Q: What does HSE06 hybrid DFT give for Cu2NiPbO4 (space group P2/m) (remark: not the ground state)?
A: The maximum site-projected spin moment is 1.743 μ_B.